First-principles data

Task: estimate the MS0 result for CaMnBr5Cl [P1, no. 1].
Answer: total magnetic moment per atom 0.38 μ_B/atom

Task: estimate the rMS-RPBEl result for Hf2Zr2As [P-3m1, no. 164].
Answer: formation enthalpy -0.30 eV/atom

Q: What does BEEF-vdW give for Hf3ZrO8 [P1]?
A: The electron band mass is 1.61 m_e.

Task: estimate the DFT (PBEsol) result for ordered Ti1.5Hf0.5In [P4/mmm, no. 123] (remark: doubtful).
Answer: ρ_ph(300 K) along c 69.18 μΩ·cm

Q: What does hybrid DFT (HSE06) give for ordered Ga0.75Al0.25P0.5As0.5 [Pmm2, no. 25]?
A: The calculated smallest direct gap is 2.062 eV.

Q: What does MACE-MPA-0 (machine-learned potential) give for YCoAl5 [P4/mmm, no. 123] (+2% uniaxial strain parallel to [100])?
A: The lowest ω_opt(Γ) (< 0 if imaginary) is 139.5 cm⁻¹.

Q: What does PET-MAD-S 1.6 (machine-learned potential) give for Hf4AsGaN2 [P-6m2]?
A: The stiffness matrix element C44 is 140.2 GPa, the ν_VRH is 0.209, the aggregate compressional wave velocity V_P is 5.056 km/s, the polycrystalline shear wave velocity is 3.066 km/s and the θ_D from elastic constants is 405.6 K.

Task: estimate the DFT (PBEsol) result for Ba6STeSe4 [C2/m, no. 12].
Answer: formation enthalpy -2.03 eV/atom

Q: What does vdW-DF-cx give for Rh3Cd2Sb [P-3m1] (on the lattice of Rh3Zn2Sb)?
A: The mean density of states in a window of roughly ±0.2 eV centred on E_F is 0.583 states/eV per atom.

Q: What does HISS give for Sn5PbAs6 [Cm, no. 8] (cell parameters taken from Sn5GeAs6)?
A: The calculated band gap is 0.44 eV.

Q: What does DFT (PBEsol) give for Hf4AuSiC2 [P-6m2, no. 187]?
A: The formation enthalpy is -0.81 eV/atom.

Q: What does hybrid DFT (HSE06) give for HfTaNbAu [F-43m, no. 216]?
A: The B_0 is 176 GPa.